Calculated properties

Compound & Case & Method & Remark & Dissociation energy at 0 K [eV] \\
\hline
gas-phase dissociation TiCl4(NMe3)⁻ → TiCl3(NMe3) + Cl⁻ & - & ωB97M-V//ωB97X-D3(BJ) & not checked against measurements; far from the other functionals & 2.08 \\
reaction CoI⁻(g) → Co(g) + I⁻(g) & - & ωB97M-V//ωB97X-D3(BJ) & not checked against measurements; a ground state's spin is unsure & 1.45 \\
gas-phase dissociation Si(O)HMe⁻ → SiHMe + O⁻ & - & ωB97M-V//ωB97X-D3(BJ) & not checked against measurements & 5.37 \\
Br⁻ + CrO dissociation channel of isolated CrOBr⁻ & - & ωB97M-V//ωB97X-D3(BJ) & not checked against measurements & 2.45 \\
the gas-phase dissociation IrCp(C4H6)⁺ → IrCp⁺ + 1,3-C4H6 & ligand: butadiene & ωB97M-V//ωB97X-D3(BJ) & not checked against measurements & 4.23 \\
gas-phase dissociation Nb(NtBu)Cl3⁻ → NbCl3 + NtBu⁻ & - & ωB97M-V//ωB97X-D3(BJ) & not checked against measurements; the double hybrid and the other functionals disagree & 6.96 \\
the gas-phase dissociation CoMe(CO)3⁺ → Co(CO)3⁺ + CH3 & - & ωB97M-V//ωB97X-D3(BJ) & not checked against measurements; far from the other functionals; the double hybrid and the other functionals disagree & 1.42 \\
the gas-phase dissociation GeHMe2⁺ → GeHMe⁺ + CH3 & - & ωB97M-V//ωB97X-D3(BJ) & not checked against measurements & 3.73 \\